First-principles data

Within N12, a Mg_Mn center in manganese nickel antimonide (MnNi6Sb) [P-6m2] (25% Mg doping) (remark: not the ground state) is found to have a density of states within about 0.4 eV of the Fermi level of 1.085 states/eV per atom, a spin polarisation near the Fermi level of 4.39 %, a net spin moment of the cell of 13.13 μB and a largest spin moment on one atom of 3.288 μB. A V_Pt (q = 0) center (next to 3 Co, 4 Fe, 1 Ni and 4 Pt) in Fe3Co2Pt3Ni4 intermetallic [Pm] (24-atom supercell, referenced to the pure elements) was studied in WC (remark: doubtful: it includes the strain energy of another functional's geometry), where its defect formation energy equals 2.06 eV.